DFT results

DFT-r2SCAN gives Pb3ZrF10 in Cmcm an average QTAIM atomic volume of Pb of 20.3 Å³, an average QTAIM atomic volume of Zr of 9.3 Å³ and an average QTAIM atomic volume of F of 13.2 Å³.

DFT-r2SCAN gives Pd2AuZn5 in I4/mmm an average QTAIM atomic volume of Pd of 16.7 Å³, an average QTAIM atomic volume of Au of 21.2 Å³ and an average QTAIM atomic volume of Zn of 12.3 Å³.

DFT-r2SCAN predicts that La2Au3ZnGa4 in P-4m2 has an average QTAIM atomic volume of La of 22.5 Å³, an average QTAIM atomic volume of Au of 25.7 Å³, an average QTAIM atomic volume of Zn of 17.1 Å³ and an average QTAIM atomic volume of Ga of 16.6 Å³.

DFT-r2SCAN predicts that La5PtZn4 in P4/mmm has an average QTAIM atomic volume of La of 24.7 Å³, an average QTAIM atomic volume of Pt of 29.8 Å³ and an average QTAIM atomic volume of Zn of 26.9 Å³.

DFT-r2SCAN predicts that RaLa2ZnO5 in I4/mcm has an average QTAIM atomic volume of Ra of 25.6 Å³, an average QTAIM atomic volume of La of 17.7 Å³, an average QTAIM atomic volume of Zn of 10.8 Å³ and an average QTAIM atomic volume of O of 13.9 Å³.

DFT-r2SCAN predicts that ZrAg5 in C2/m has an average QTAIM atomic volume of Zr of 15.9 Å³ and an average QTAIM atomic volume of Ag of 18.5 Å³.

DFT-r2SCAN gives La6CoRu in R-3 an average QTAIM atomic volume of La of 34.8 Å³, an average QTAIM atomic volume of Co of 27.5 Å³ and an average QTAIM atomic volume of Ru of 33.4 Å³.

r²SCAN+rVV10 predicts that aurivilliusite (Hg2OI) has an average QTAIM atomic volume of Hg of 24.1 Å³, an average QTAIM atomic volume of O of 12.1 Å³ and an average QTAIM atomic volume of I of 40.4 Å³.

DFT-r2SCAN gives ZrTa4Ir5 in P4/mmm an average QTAIM atomic volume of Zr of 12.9 Å³, an average QTAIM atomic volume of Ta of 12.8 Å³ and an average QTAIM atomic volume of Ir of 19.5 Å³.

r²SCAN+rVV10 predicts that Cs2SiOSe2 in C2/m has an average QTAIM atomic volume of Cs of 40.0 Å³, an average QTAIM atomic volume of Si of 5.6 Å³, an average QTAIM atomic volume of O of 20.0 Å³ and an average QTAIM atomic volume of Se of 44.3 Å³.

DFT-r2SCAN predicts that Sc2Rh5B2P in P4/mbm has an average QTAIM atomic volume of Sc of 9.6 Å³, an average QTAIM atomic volume of Rh of 15.9 Å³, an average QTAIM atomic volume of B of 7.8 Å³ and an average QTAIM atomic volume of P of 14.5 Å³.

DFT-r2SCAN gives Ca2AlRuO6 in P4/mmm an average QTAIM atomic volume of Ca of 11.8 Å³, an average QTAIM atomic volume of Al of 3.1 Å³, an average QTAIM atomic volume of Ru of 9.0 Å³ and an average QTAIM atomic volume of O of 12.2 Å³.